First-principles data

Formula	Space group	System	Theory	Bulk modulus [GPa]
Mg$_2$CdSnSe$_4$	C2, No. 5	-	SevenNet-l3i5 (machine-learned potential)	55
AgCd$_2$AlSe$_4$	I$\bar{4}$2m, No. 121	-	HSE06	53
HgCd$_3$SeTe$_3$	Cm, No. 8	-	PET-OMAD-S+D3(BJ) (machine-learned potential)	47
ScNi$_2$Zn	P4/mmm, No. 123	on the lattice of TiNi2Zn	LDA	218
YPd5Al4	P4/mmm	on the lattice of ScPd5Al4	PET-OMat-S (machine-learned potential)	151
TaNbCo3Al3	P4mm	-	MACE-MPA-0 (machine-learned potential)	169
Pb$_2$Sn$_3$HgTe$_6$	C2/m, No. 12	-	PET-MAD-S 1.6 (machine-learned potential)	38
Ti$_2$BiAs	R$\bar{3}$m, No. 166	on the lattice of Zr2BiAs	r²SCAN	48
GaCoF$_6$	R$\bar{3}$, No. 148	-	PET-OMat-S (machine-learned potential)	34
PtAu4Ag4	I4/mmm	-	EAM (force field)	150
Sr$_2$Mg$_2$SiGa	P2$_1$/m, No. 11	-	PET-OMAD-S (machine-learned potential)	35
strontium hafnium sulfide (SrHfS$_3$)	R$\bar{3}$, No. 148	-	MACE-MPA-0 (machine-learned potential)	55